| Compound | Space group | System | Functional | Density of states within about 0.4 eV of the Fermi level [states/eV per atom] |
|---|---|---|---|---|
| AlNaSi | P4/nmm, No. 129 | Zn atom occupying an Al lattice site, +0.75% biaxial strain in the (001) plane, 1/8 doping | DFT-PBEsol | 0.194 |